Calculated properties

crystal & symmetry & system & method & result \\
\hline
monoclinic ordered FeAsSb0.5P0.5 & C2/m, monoclinic & - & PET-OMat-S (machine-learned potential) & isotropic shear modulus μ (Hill approximation) 78.47 GPa; Young's modulus (Voigt–Reuss–Hill average) 194.7 GPa; highest Γ-point phonon frequency of the simulation cell 357.0 cm^-1; mixing energy relative to FeAsP and FeAsSb in the P2/m structure -16.26 meV/atom; Hill-averaged Poisson ratio 0.240; longitudinal sound speed in the polycrystalline material 5.633 km/s \\
monoclinic Sn2BaCs2S4 & C2/m, monoclinic & - & PBEsol & speed of sound (shear waves, polycrystal) 1.431 km/s; Debye temperature derived from elastic moduli 149.8 K \\
trigonal Nb2TiPtS8 & P3m1, trigonal & S(i)^× center, 36-atom cell & GFN1-xTB (tight binding) & mean density of states in a window of roughly ±0.4 eV centred on EF 0.834 states/eV per atom \\
tetragonal cobalt monotelluride & P4/nmm, tetragonal & - & HSE06 & calculated bandgap energy 0.0 eV \\